Ba₂Sr₂PdAu₂ (C2/m, monoclinic) by r2SCAN (remark: metallic, and in good metals electrons carry most of the heat) => Pugh's ratio B/G 2.74, vl 2.54 km/s, shear sound velocity 1.26 km/s, Debye sound velocity vD 1.41 km/s, ΘD 127 K, lower limit of lattice thermal conductivity 0.26 W/m-K
CaMgPdGe₂ (I-4m2, tetragonal) by r2SCAN (remark: metallic, and in good metals electrons carry most of the heat) => Pugh's ratio B/G 1.74, vl 5.05 km/s, shear sound velocity 2.88 km/s, Debye sound velocity vD 3.20 km/s, ΘD 354 K, lower limit of lattice thermal conductivity 0.83 W/m-K
MgNiRhZn (F-43m, cubic) by r2SCAN (remark: metallic, and in good metals electrons carry most of the heat) => Pugh's ratio B/G 2.22, vl 5.45 km/s, shear sound velocity 2.89 km/s, Debye sound velocity vD 3.23 km/s, ΘD 407 K, lower limit of lattice thermal conductivity 1.1 W/m-K
Ir₅B₄ (P6₃/mmc, hexagonal) by r2SCAN (remark: metallic, and in good metals electrons carry most of the heat) => Pugh's ratio B/G 3.01, vl 5.24 km/s, shear sound velocity 2.51 km/s, Debye sound velocity vD 2.82 km/s, ΘD 377 K, lower limit of lattice thermal conductivity 1.1 W/m-K
Ti₃Mn₂Co (P4/mmm, tetragonal) by r2SCAN (remark: metallic, and in good metals electrons carry most of the heat) => Pugh's ratio B/G 1.94, vl 5.91 km/s, shear sound velocity 3.27 km/s, Debye sound velocity vD 3.64 km/s, ΘD 458 K, lower limit of lattice thermal conductivity 1.2 W/m-K
Sc6In2ON (Fm-3m) by r2SCAN (remark: metallic, and in good metals electrons carry most of the heat) => Pugh's ratio B/G 1.35, vl 6.56 km/s, shear sound velocity 4.00 km/s, Debye sound velocity vD 4.42 km/s, ΘD 506 K, lower limit of lattice thermal conductivity 1.2 W/m-K
Sr₂Ir₃PdSn₄ (P-4m2, tetragonal) by r2SCAN (remark: metallic, and in good metals electrons carry most of the heat) => Pugh's ratio B/G 6.60, vl 3.62 km/s, shear sound velocity 1.29 km/s, Debye sound velocity vD 1.46 km/s, ΘD 154 K, lower limit of lattice thermal conductivity 0.43 W/m-K
hexagonal elpasolite Cs₂NaAlF₆ by r2SCAN => Pugh's ratio B/G 1.95, vl 3.99 km/s, shear sound velocity 2.20 km/s, Debye sound velocity vD 2.45 km/s, ΘD 288 K, lower limit of lattice thermal conductivity 0.73 W/m-K